Task: estimate the HISS result for interstitial hydrogen in amorphous indium gallium tin oxide (In:Ga:Sn = 4:1:1) (S5 (155-atom structural model)) (remark: a learned potential made the glass; the activation energy is too high, to judge by measurements on In-Ga-Zn oxides).
Answer: long-range migration barrier from the deepest site (charge +1) 1.42 eV

Q: What does r²SCAN give for interstitial hydrogen in amorphous indium aluminum zinc oxide (In:Al:Zn = 3:1:2) (S3 (154-atom structural model)) (remark: a learned potential made the glass; the activation energy is too high, to judge by measurements on In-Ga-Zn oxides)?
A: The long-range migration barrier from the deepest site (charge +1) is 1.45 eV.

Q: What does HSE06 (relaxed in HSE06) give for interstitial H in amorphous In-W oxide (In:W = 5:1) (165-atom sample no. 5) (remark: a learned potential made the glass; the activation energy is too high, to judge by measurements on In-Ga-Zn oxides)?
A: The long-range migration barrier from the deepest site (charge +1) is 1.06 eV.

Q: What does r²SCAN give for interstitial hydrogen in amorphous indium tungsten zinc oxide (In:W:Zn = 3:1:2) (S2 (155-atom structural model)) (remark: a learned potential made the glass; the activation energy is too high, to judge by measurements on In-Ga-Zn oxides)?
A: The long-range migration barrier from the deepest site (charge +1) is 1.10 eV.

Task: estimate the HSE06 (relaxed in HSE06) result for interstitial H in amorphous In-Zn oxide (In:Zn = 5:1) (174-atom sample no. 3) (remark: a learned potential made the glass; the activation energy is too high, to judge by measurements; corrected for the glass's own relaxation).
Answer: long-range migration barrier from the deepest site (charge +1) 1.10 eV

Q: What does HSE06 (relaxed in HSE06) give for missing oxygen atom in amorphous Ga-Zn oxide with an Ga-to-Zn atomic ratio of 5:1 (S4 (174-atom structural model)) (remark: a learned potential made the glass; not checked against measurements; corrected for the glass's own relaxation)?
A: The long-range migration barrier from the deepest site (charge +2) is 1.61 eV.

Q: What does HISS give for H_i defect in amorphous In-Zn oxide, cation ratio In:Zn = 2:1 (S4 (168-atom structural model)) (remark: a learned potential made the glass; the activation energy is too high, to judge by measurements)?
A: The long-range migration barrier from the deepest site (charge +1) is 1.21 eV.

Q: What does HSE06 (relaxed in HSE06) give for interstitial hydrogen in amorphous indium tin zinc oxide (In:Sn:Zn = 4:1:1) (S3 (150-atom structural model)) (remark: a learned potential made the glass; the activation energy is too high, to judge by measurements on In-Ga-Zn oxides; the highest saddle's energy is only estimated)?
A: The long-range migration barrier from the deepest site (charge +1) is 1.39 eV.